DFT results

Calculations on Lu4C3 in I-43d (carriers: electrons) with HSE06 with spin-orbit coupling where it matters, at 300 K yield a m*_DOS,e (HSE06) of 0.69 m_e.

Calculations on monoclinic indium(III) selenide (In2Se3) in Cm (carriers: both) with HSE06 with spin-orbit coupling where it matters, at 300 K yield a m*_DOS,e (HSE06) of 0.50 m_e and a valence-band DOS effective mass md* from HSE06 of 2.87 m_e.

With HSE06 with spin-orbit coupling where it matters, at 300 K, we obtain for rhombohedral LuCuZn2Te4 in R3m a m*_DOS,e (HSE06) of 0.81 m_e.

Calculations on monoclinic indium monosulfide (InS) in C2/m (carriers: electrons) with HSE06 with spin-orbit coupling where it matters, at 300 K yield a m*_DOS,e (HSE06) of 0.60 m_e.

With HSE06 with spin-orbit coupling where it matters, at 300 K, we obtain for orthorhombic germanium selenide (GeSe) in Pmc2_1 (carriers: electrons) a m*_DOS,e (HSE06) of 0.39 m_e.

Calculations on tetragonal Be2SnP2Se in I-4m2 with HSE06 with spin-orbit coupling where it matters, at 300 K yield a m*_DOS,e (HSE06) of 1.13 m_e.

Calculations on GaAl2Si4As3 in R3m with HSE06 with spin-orbit coupling where it matters, at 300 K yield a m*_DOS,e (HSE06) of 2.13 m_e.

With HSE06 with spin-orbit coupling where it matters, at 300 K, we obtain for TaRhGe in F-43m a m*_DOS,e (HSE06) of 0.70 m_e.

Calculations on orthorhombic Cd2ZnO3 in Imm2 with HSE06 with spin-orbit coupling where it matters, at 300 K yield a m*_DOS,e (HSE06) of 0.18 m_e.

Calculations on rhombohedral LuZn2AuTe4 in R3m (carriers: electrons) with HSE06 with spin-orbit coupling where it matters, at 300 K yield a m*_DOS,e (HSE06) of 2.20 m_e.

Calculations on alpha-gallium oxyhydroxide in Pnma with HSE06 yield a m*_DOS,e (HSE06) of 0.32 m_e, a HSE06 conduction-band complexity factor of 1, a HSE06 electron effective mass along the lightest direction of 0.30 m_e, a HSE06 electron effective mass along the heaviest direction of 0.35 m_e, a smallest HSE06 direct gap between the first and second conduction bands near the band edge of 2.27 eV and an assured n-type complexity factor calculated with the HSE06 hybrid functional of 1.

With HSE06 with spin-orbit coupling where it matters, at 300 K, we obtain for orthorhombic Na2Li2Ca8BiSb3O4 in Pmmm (carriers: both) a m*_DOS,e (HSE06) of 0.22 m_e and a valence-band DOS effective mass md* from HSE06 of 0.25 m_e.

Calculations on trigonal ZnGa4ON4 in P3m1 with HSE06 with spin-orbit coupling where it matters, at 300 K yield a m*_DOS,e (HSE06) of 0.30 m_e.

With HSE06 with spin-orbit coupling where it matters, at 300 K, we obtain for trigonal GaGeSe in P3m1 a m*_DOS,e (HSE06) of 0.12 m_e.

With HSE06 with spin-orbit coupling where it matters, at 300 K, we obtain for orthorhombic HfSn2S4 in Pnma (carriers: electrons) a m*_DOS,e (HSE06) of 2.38 m_e.

Calculations on hexagonal RbNaNb2Se4 in P6_3/mmc (carriers: electrons) with HSE06 with spin-orbit coupling where it matters, at 300 K yield a m*_DOS,e (HSE06) of 4.06 m_e.

Calculations on hexagonal InSiPS in P6_3mc with HSE06 with spin-orbit coupling where it matters, at 300 K yield a m*_DOS,e (HSE06) of 3.02 m_e.

Calculations on rhombohedral SrCdO2 in R-3m with HSE06 with spin-orbit coupling where it matters, at 300 K yield a m*_DOS,e (HSE06) of 0.29 m_e.

With HSE06 with spin-orbit coupling where it matters, at 300 K, we obtain for hexagonal Ga2Al7As9 in P6_3cm (carriers: electrons) a m*_DOS,e (HSE06) of 1.15 m_e.

With HSE06 with spin-orbit coupling where it matters, at 300 K, we obtain for tetragonal LaZnSbO in P4/nmm (carriers: both) a m*_DOS,e (HSE06) of 0.28 m_e and a valence-band DOS effective mass md* from HSE06 of 0.42 m_e.

Calculations on trigonal Cu2InGaO4 in P-3m1 with HSE06 with spin-orbit coupling where it matters, at 300 K yield a m*_DOS,e (HSE06) of 0.46 m_e.

With HSE06 with spin-orbit coupling where it matters, at 300 K, we obtain for rhombohedral InAsSe3 in R3m a m*_DOS,e (HSE06) of 0.24 m_e.

Calculations on rhombohedral GaSiTe in R-3m with HSE06 with spin-orbit coupling where it matters, at 300 K yield a m*_DOS,e (HSE06) of 0.88 m_e.

Calculations on monoclinic TiSeS2 in P2_1/m (carriers: electrons) with HSE06 with spin-orbit coupling where it matters, at 300 K yield a m*_DOS,e (HSE06) of 1.32 m_e.

With HSE06 with spin-orbit coupling where it matters, at 300 K, we obtain for tetragonal Zn3Al2Si7Se4 in P-4m2 a m*_DOS,e (HSE06) of 0.25 m_e.

With HSE06 with spin-orbit coupling where it matters, at 300 K, we obtain for monoclinic GeSiAs2 in Cm a m*_DOS,e (HSE06) of 0.83 m_e.

Calculations on GeSb2I2 in R-3m with HSE06 with spin-orbit coupling where it matters, at 300 K yield a m*_DOS,e (HSE06) of 0.84 m_e.

With HSE06 with spin-orbit coupling where it matters, at 300 K, we obtain for half-Heusler NbIrGe in F-43m a m*_DOS,e (HSE06) of 0.60 m_e.

Calculations on rhombohedral Tl2SrTe2 in R-3m (carriers: both) with HSE06 with spin-orbit coupling where it matters, at 300 K yield a m*_DOS,e (HSE06) of 1.26 m_e and a valence-band DOS effective mass md* from HSE06 of 0.27 m_e.

With HSE06 with spin-orbit coupling where it matters, at 300 K, we obtain for HgGa2Si6Se2 in R-3m a m*_DOS,e (HSE06) of 1.84 m_e.

Calculations on wurtzite InN in P63mc with HSE06 with spin-orbit coupling where it matters, at 300 K yield a m*_DOS,e (HSE06) of 0.07 m_e.

With HSE06 with spin-orbit coupling where it matters, at 300 K, we obtain for B1 calcium telluride a m*_DOS,e (HSE06) of 0.91 m_e.